Computed values

Task: estimate the HSE06 result for Li5NBr2 [No. 71].
Answer: theoretical minimum vertical gap between the valence and conduction bands 3.50 eV

Task: estimate the r²SCAN result for NdThAl4 [No. 191].
Answer: formation energy from the elements -0.5 eV atom⁻¹

Task: estimate the r²SCAN result for TlPbErO3 [No. 62] (remark: 4f moments left out).
Answer: net magnetization 0.0 μ_B/atom

Q: What does r²SCAN give for cotunnite-type CaH2 [Pnma]?
A: The net magnetization is 0.0 μ_B/atom.

Task: estimate the r²SCAN result for BaScF5 [C2/m].
Answer: formation energy from the elements -4.2 eV atom⁻¹

Task: estimate the r²SCAN result for SmRhSb [No. 62] (remark: 4f levels left out).
Answer: theoretical electronic band gap 0.0 eV

Q: What does r²SCAN give for Nb5AlSn3 [No. 44]?
A: The net magnetization is 0.0 μ_B/atom.

Q: What does r2SCAN+rVV10 give for GaCl [C2/m]?
A: The density is 3.29 g/cm³, the energy relative to competing phases is 43 meV atom⁻¹ and the atomization energy per atom is 3.07 eV atom⁻¹.